First-principles data

With PBEsol+D3, we obtain for cubic CsSrCl3 [Pm-3m, cubic] a directionally averaged hole effective mass (harmonic mean) of 1.966 m_0.